Crystal	Space group	Case	Theory	Remark	Result
Pt4SSe7	P3m1	Sb substituting for Pt (site 4 of 4), 1 in 12	optB88-vdW	doubtful: it includes the strain energy of another functional's geometry	substitution energy E_sub 0.9 eV
trigonal Ga2LaSi2	P-3m1	(11-20) surface plane, slab thickness = 12.8 Å	HSE06	-	work function 3.7 eV
orthorhombic Ga4Ni3IrY2	C222	-	PBEsol	-	near-Fermi-level density of states (DOS, window half-width ≈ 0.4 eV) 0.609 states/eV per atom
Sc2Se	-	(100) film, about 7 Å thick	LDA	-	work function 3.7 eV
monoclinic NiCu2SiO5	C2/m	neutral Ni self-interstitial, 36-atom simulation cell	r²SCAN+rVV10	doubtful: the run may have ended in a false, metastable or unconverged electronic or spin state	theoretical HOMO-LUMO gap 0.148 eV
orthorhombic Cd2MgS2Se	Imm2	(100) surface plane, slab thickness = 8.3 Å	PBEsol	-	theoretical band gap E_g 2.0 eV
Sc4PtPd2Zn	C2/m	-	r²SCAN	doubtful: the k-mesh, or the interpolation on it, may be too coarse	length of lattice vector a 8.086 Å; b-axis lattice constant 4.655 Å
HfZr3Si8	Cm	-	rSCAN	-	theoretical band gap E_g 0.0 eV
tetragonal PtLaAs	I41md	(110) surface plane, slab thickness = 4.5 Å	HSE06	doubtful: it includes the strain energy of another functional's geometry	surface energy γ 1.0 J/m^2
tetragonal Be2SrPAs	I4mm	-	PBEsol	-	electron band mass 0.60 m_e
trigonal Co4Fe	P-3m1	-	PBEsol	-	atomic volume 11 Å³ per atom
trigonal Hf3S5Te	P31m	-	HSE12	-	electron band mass 0.56 m_e
rhombohedral CoFe3Ta2	R-3m	neutral Co-on-Fe antisite, 24-atom supercell, referenced to the pure elements	PBEsol	-	formation enthalpy 0.0 eV
monoclinic Ti4Ca4O11	Pm	neutral interstitial Li atom, 38-atom supercell, referenced to the pure elements	PET-OMat-S (machine-learned potential)	-	formation enthalpy 1.1 eV
tetragonal Pt3Rh	P4/mmm	with +2.4% equibiaxial strain applied parallel to (001)	r²SCAN	-	near-Fermi-level density of states (DOS, window half-width ≈ 0.4 eV) 1.559 states/eV per atom
IrFeB	-	film with its surfaces parallel to the (100) planes, ~8 Å thick, indexed on the ordered crystal's axes	HSE06	-	theoretical band gap E_g 0.0 eV
monoclinic SnZn3Pd4La4	Pm	-	PBEsol	-	incompressibility 85 GPa
trigonal Zn4Hg3CdS8	P3m1	neutral missing Zn atom (site 4 of 4), 48-atom supercell, referenced to the pure elements	PET-OMat-S (machine-learned potential)	-	formation enthalpy 3.5 eV
monoclinic CoZrScSi2	C2/m	(010) surface plane, slab thickness = 7.7 Å	PBEsol	-	near-Fermi-level density of states (DOS, window half-width ≈ 0.2 eV) 0.921 states/eV per atom
Ga5P3As2	C2	(100) surface, 13.1 Å film	HSE06@PBE	-	valence band maximum below the vacuum level 5.1 eV
trigonal Ta2ZrHfTe8	P-3m1	S atom occupying a Te lattice site (site 1 of 4), 1/24 substitution	rVV10	-	near-Fermi-level density of states (DOS, window half-width ≈ 0.4 eV) 0.528 states/eV per atom
CoNi7Ge4	Pm	-	r²SCAN+rVV10	-	near-Fermi-level density of states (DOS, window half-width ≈ 0.4 eV) 0.470 states/eV per atom
tetragonal Sn3GaSc2	I41/amd	(001) surface plane, slab thickness = 7.5 Å	PBEsol	-	surface energy γ 1.1 J/m^2
tetragonal Pt3Mg	I4/mmm	neutral Pt-on-Mg antisite, 32-atom simulation cell	revTPSS	-	near-Fermi-level density of states (DOS, window half-width ≈ 0.4 eV) 0.775 states/eV per atom